Calculated properties

harmonic transition-state theory on rev-vdW-DF2 gives the decomposition Al(CH₃)₂Cl₂* → Al(CH₃)Cl₂* + CH₃* on θ-CuAl₂(101) with Al/Cu termination (remark: this method missed its lab check on barriers; DFT didn't follow the whole path) a log10 of the forward rate constant in s⁻¹ (200 °C) of 4.5, a log10 of the forward rate constant in s⁻¹ (300 °C) of 5.8, a log10 of the forward rate constant in s⁻¹ (400 °C) of 6.8 and a log10 of the backward rate constant in s⁻¹ (300 °C, per site at unit coverages) of 2.6. r2SCAN gives vacancy-mediated Nb diffusion in TiRu (Pm3̄m) (on the Ti sublattice, in a pair with one Ti vacancy) a Bader charge of Nb (in the lowest state) of 1.18 e, a magnetic moment of Nb (in the lowest state) of 0 μB, a relaxation volume (in the lowest state) of -3.6 Å³, a shortest Nb-Ru distance (in the lowest state) of 2.62 Å and a shortest Nb-Ti distance (in the lowest state) of 3.08 Å. HSE06 gives Sb on Y's site in cubic Y2O3 (Ia-3) (charge +1, spin 1/2, on the Y site with 6 O at a mean 2.28 Å, about C3 symmetry, nucleus: Y with 6 O at 2.24 to 2.33 Å, 4.01 Å from the atom with the most spin, mean of 3 alike) (remark: this charge is never the stable one) a net spin on the atom (in its Voronoi cell) of 0.003 electrons, a net p spin on the atom (in its PAW sphere) of 0.001 electrons and a net d spin on the atom (in its PAW sphere) of 0.002 electrons. rev-vdW-DF2//r2SCAN+rVV10 predicts that the removal of one surface atom as TiF4(g) on rearranged form of bare C54-TiSi2(001), after adsorbing 23.0 F per nm² (1.57 nm² cell) (remark: not checked against measurements; a rebuilt layer, which a real surface needn't reach; an upper bound; r2SCAN+rVV10's magnetism here may be an artefact) has a removal energy (at the easiest site found, with any ligands taken from the surface) of 2.46 eV. PBEsol ΔSCF on r2SCAN+rVV10 geometries predicts that a surface O atom (bonded to H and 2 Zn; donating an H bond to O; 0.1 Å above the adsorbate-free surface's top heavy atom) beside intact adsorbed H2O on hydroxylated wurtzite ZnO(0001) (5.6 bridging OH/nm²) (adsorbate coverage of 0.92 per nm²) (remark: the slab has an unscreened polarization field; the slab's own field lowers the top's lines by roughly 0.2 eV against the substrate's; a bond of the surface opens) has a core-level O 1s binding energy (from the vacuum level of the adsorbate-free surface, calibrated to one measured line) of 533.93 eV and a core-level O 1s binding-energy shift (relative to the substrate's own line) of 0.40 eV. rev-vdW-DF2 predicts that adsorbed OH on the Si-terminated (110) surface of Mo₃Si at a preadsorbed Si coverage of 14.8 atoms nm⁻² (cell cross-section 1.35 nm^2) (remark: the layer has a lower arrangement that the search missed) has a shortest bond from adsorbate O to surface Si of 1.65 Å and a O-H bond length within the adsorbate of 0.97 Å. r2SCAN predicts that an O atom (bonded to 3 Ga; 2.39 Å from the defect) at an O vacancy holding one H (charge +1; as H on metal; the missing O was bonded to 2 Ga and 2 Zn; nearest metals Zn at 1.9 Å, Ga at 1.9 Å, Zn at 2.4 Å, Ga at 2.4 Å and Zn at 3.4 Å) in amorphous GaZnO_x (Ga/Zn = 2/1) (remark: such values missed their lab check; a learned potential made the glass) has a quadrupole coupling C_Q of ¹⁷O of 4.48 MHz and a field-gradient asymmetry η of 0.35. r2SCAN+rVV10 predicts that polar orthorhombic Hf₀.₅Zr₀.₅O₂ (space group 29) with cation-site Be at 3.12% and compensating O vacancies on 1.56% of the O sublattice (biaxially strained (-2%) (111) film, single Zr₁₆Hf₁₅BeO₆₃ SQS, coherent polarization reversal, O-crossing path through Pbcm (cation planes traversed)) (remark: this method missed its lab check; real films switch at far lower fields) has an intrinsic coercive field from the path's steepest slope (forward) of 14.3 MV/cm and an intrinsic coercive field from the path's steepest slope (backward) of 15.7 MV/cm. PBEsol on rescaled r2SCAN geometries gives a freestanding (112) thin film (t = 0.23 nm) of HfAl₃ (I4/mmm) (Al3Ti-type (D0₂₂), 1 atomic layer) (remark: the relaxation wasn't fully converged; functionals differ widely on its moments) a density of states at the Fermi level of 1.19 states/(eV atom). r2SCAN+rVV10 on rev-vdW-DF2 geometries gives an ordered monolayer of the carboxylic acid C12H22O2 (R-COOH → RCOO* + ½ H2, R = undec-10-enyl) on bare NiAl(110) (4.33 molecules per nm², 1 per cell) (remark: not checked against measurements) a reaction energy per molecule (from the uncoated surface and the gas, negative if favourable) of -2.34 eV and a work function of the uncoated surface of 4.90 eV. harmonic transition-state theory on optB88-vdW//rev-vdW-DF2 gives the reaction Rh(acac)(cod)* → Rh(cod)* + acac* on Rh(211) precovered with 11.2 B per nm² (1.78 nm² cell, acac: acetylacetonate, cod: 1,5-cyclooctadiene) (remark: the same calculation in rev-vdW-DF2 missed its lab check on clean surfaces' barriers; the surface itself rearranges; may be too fast, as any rise to the separated fragments isn't counted) a log10 of the forward rate constant in s⁻¹ (200 °C) of 8.4, a log10 of the forward rate constant in s⁻¹ (300 °C) of 9.2 and a log10 of the forward rate constant in s⁻¹ (400 °C) of 9.8. DD-r2SCAN predicts that a complex of a substitutional C impurity at the O site and a substitutional Zn impurity at the Ga site in beta-Ga₂O₃ (most favourable atomic arrangement for each defect charge) (remark: not checked against measurements) has a lowest principal value of the elastic dipole (positive if it expands the crystal) (charge +3, Fermi level at the valence band top) of 3.5 eV, a middle principal value of the elastic dipole (positive if it expands the crystal) (charge +3, Fermi level at the valence band top) of 10.2 eV and a highest principal value of the elastic dipole (positive if it expands the crystal) (charge +3, Fermi level at the valence band top) of 14.4 eV. DD-r2SCAN gives a substitutional C impurity at the O site in HfO₂ (Pca2₁) (O site with Hf coordination number 4 and average bond distance 2.18 Å, supercell moment 1 μB for charge +3, 0 μB for charge +2) (remark: it has rearranged away from the named sites; such barriers missed their lab check, and real ones can be far lower) a classical capture barrier from the configuration-coordinate curves (electron capture at charge +3) of 1.39 eV, a Marcus capture barrier (electron capture at charge +3) of 1.03 eV, a classical capture barrier from the configuration-coordinate curves (hole capture at charge +2) of 0.96 eV and a Marcus capture barrier (hole capture at charge +2) of 0.95 eV. HSE06-D3(BJ)//r2SCAN+rVV10 predicts that the reaction O-H* + O-GaMe2* → (O)2GaMe* + CH4 (later ligand exchange; following O-H* + GaMe3 → O-GaMe2* + CH4; the grafted Ga is bonded to one O and one OH of the surface) on Si(100)-(2×1), with one OH and one H on each dimer, and every OH on the same side of the row (1.18 nm² cell) (remark: its k-points omit Γ, so the gap may be too wide) has a lowest unoccupied level of the slab (after the step, with any gaseous product gone, relative to vacuum) of -2.93 eV. ωB97M-V/SMD//B3LYP-D4 gives the aqueous cleavage of the Si-C bond of SiF3-CH2SiH3 (a cluster model of SiC or SiCO) by F⁻ with NH4⁺ (3 extra explicit H2O, [preassociated etchant] = 1 M, associative mechanism) (remark: this method missed its lab check) a Gibbs energy of the reactant complex relative to the separated reactants (25 °C) of 48.8 kJ/mol, a Gibbs energy of the first transition state relative to the separated reactants (Si-F forms and Si-O forms, 25 °C) of 75.5 kJ/mol, a Gibbs energy of the intermediate relative to the separated reactants (adduct, 25 °C) of 8.5 kJ/mol, a Gibbs energy of the second transition state relative to the separated reactants (Si-C breaks and H transfer, 25 °C) of 112.2 kJ/mol and a Gibbs energy of the product complex relative to the separated reactants (25 °C) of -102.1 kJ/mol. RPBE//r2SCAN+rVV10 predicts that the reaction Te (adatom) + P (top layer) → Te (top layer) + P (adatom) (an adatom's exchange into the top layer) on GaP(110) surface without adsorbates (periodic surface cell, 1.25 nm²) (remark: not checked against measurements) has an activation barrier (largest rise from a minimum to a saddle) of 0.96 eV and a reverse barrier (largest rise from a minimum to a saddle) of 0.49 eV. ωB97M-V/SMD//B3LYP-D4 gives Si-H bond scission in Si(SiH₃)F₂-H by HF₂⁻ and NH₄⁺ in aqueous solution (model of silicon) (3 extra explicit H2O, [preassociated etchant] = 1 M, associative mechanism) (remark: this method missed its lab check; the change with temperature is unreliable) a Gibbs energy barrier at 80 °C (largest rise from the reactants or any minimum reached first) of 42.8 kJ/mol and a log10 of the Eyring rate per bond in s⁻¹ (80 °C, 1 mol/L of preassociated etchant) of 6.5. r2SCAN with half a core hole predicts that the O atom (of those within 4 Å) whose 1s level changes most at an O vacancy (charge +2) in a-In–Ga–Zn–O with cation ratio In:Ga:Zn = 5:1:6 (remark: such values missed their lab check; a learned potential made the glass; some sites aren't minima in HSE06; some sites include a lasting rearrangement of the glass) has an onset of the O K-edge absorption (where the cross-section reaches 0.25 Mb, with 1 eV broadening, calibrated to ZnO's measured peak, mean over 28 sites) of 531.26 eV, an onset of the O K-edge absorption (where the cross-section reaches 0.25 Mb, with 1 eV broadening, calibrated to ZnO's measured peak, lowest of 28 sites) of 530.13 eV, an onset of the O K-edge absorption (where the cross-section reaches 0.25 Mb, with 1 eV broadening, calibrated to ZnO's measured peak, highest of 28 sites) of 532.18 eV, a scatter (1σ) of the onset of the O K-edge absorption (over 28 sites) of 0.52 eV, an onset of the O K-edge absorption (where the cross-section reaches 0.25 Mb, with 1 eV broadening, calibrated to ZnO's measured peak, mean over the 3 sites where it's bonded to 2 In and 1 Zn) of 530.94 eV and an onset of the O K-edge absorption (where the cross-section reaches 0.25 Mb, with 1 eV broadening, calibrated to ZnO's measured peak, mean over the 3 sites where it's bonded to 4 In) of 530.67 eV. r2SCAN+rVV10 predicts that initially bare tetragonal SrTiO3(001), TiO2-ended, after replacing 9.9 O per nm² by S (1.21 nm^2 surface supercell) (remark: a rebuilt layer, which a real surface needn't reach) has a shift of the vacuum level from the unmodified surface (against the potential deep in the slab) of 0.90 eV. PBEsol on HSE06 geometries predicts that Al on Si's site next to interstitial K in alpha-quartz SiO2 (P3221) (charge +1, spin 1/2, about C1 symmetry) (remark: HSE06, which gave the structure, may spread the hole too far) has a net spin on all the Al atoms of -0.01 electrons, a net spin on all the K atoms of 0.00 electrons, a net spin on all the O atoms of 1.01 electrons and a net spin on all the Si atoms of 0.00 electrons. r2SCAN+rVV10 predicts that the reaction P=O + HCl → P(Cl)-OH of one molecule with one P=O bond in Si₃₂P₄O₇₄ model of phosphosilicate glass with one phosphorus atom per eight silicon atoms (at one 1.45 Å bond picked for a low transition state, with the attacked P bonded to 4 O, and the double bond's O to 1 P, with the molecule beside it, before it reacts) (remark: the glass is a bond-switching model) has a distance from the attacked P to the double bond's O of 1.46 Å, a distance from the attacked P to the molecule's Cl of 3.62 Å, a distance from the molecule's Cl to the transferred H of 1.32 Å and a distance from the double bond's O to the transferred H of 1.76 Å. r2SCAN predicts that a complex of a substitutional La impurity at the Hf site and a substitutional Ta impurity at the Hf site in ZrHfO₄ (Pc) (polar orthorhombic phase, alternating Hf/Zr (001) layers, charge state -2) (remark: the ground state's spin is unsure) has a Bader charge of O (mean over 2 atoms 3.0 Å from the defect's centre) of -1.33 e, a Bader charge of O (one atom 3.1 Å from the defect's centre) of -1.35 e, a Bader charge of Zr (one atom 3.2 Å from the defect's centre) of 2.66 e, a Bader charge of O (one atom 3.3 Å from the defect's centre) of -1.32 e, a Bader charge of O (mean over 2 atoms 3.7 Å from the defect's centre) of -1.31 e and a Bader charge of O (mean over 2 atoms 4.0 Å from the defect's centre) of -1.34 e. HISS predicts that O vacancy near the amorphous ZrO₂/amorphous SiO₂ interface (5.6 Å deep in a-SiO₂ from interface 2, bonded to 2 Si, for E_F at the valence band edge of a-ZrO₂ and O₂ molecules as the reservoir) (remark: one site in one model; not checked against measurements) has a formation energy (charge 0) of 5.26 eV. PBEsol on HSE06 geometries predicts that Co on Hf's site in HfSiO4 (I41/amd) (charge -1, spin 2, about C2v symmetry, nucleus: Co with 6 O at 2.03 to 2.12 Å, part of the defect and with the most spin) (remark: transition-metal guests' couplings missed their lab check; the orbital term is left out, and may be large) has an isotropic ⁵⁹Co hyperfine coupling a of -130 MHz and an axial ⁵⁹Co hyperfine coupling b (A∥ = a + 2b) of 41.3 MHz.